Computed values

Fe3PdPt2 (P4/mmm) by r2SCAN meta-GGA => volume 13.8 Å³/atom
HfZr2VN4 (P3m1) by N12 => formation energy -1.36 eV/atom
TaRhAu2 (P4/mmm) by r2SCAN meta-GGA => density 17.20 g/cm³, mean distance to the nearest neighbour 2.841 Å, lattice constant a 4.054 Å, lattice constant c 3.982 Å, mean distance from the Au site to its 12 nearest neighbours 2.850 Å
Hf3S8Sr2 (C2/m) by PET-MAD-S 1.6 (machine-learned potential) => lowest optical phonon at the zone centre (negative if imaginary) 62.23 cm⁻¹
O6PRa2Y (Fm-3m) by r2SCAN meta-GGA => formation energy -2.90 eV/atom
MgCdZnSe3 (R3m) by r2SCAN meta-GGA => lowest optical phonon at the zone centre (negative if imaginary) 35.83 cm⁻¹
As3O2S4Sb (Cm) by DFT-LDA => theoretical band gap 1.17 eV
HfPtS6Zr (P3m1), (0001)-plane biaxial strain: +2.25%, cell clamped out of plane by GLLB-SC => theoretical smallest direct gap 1.991 eV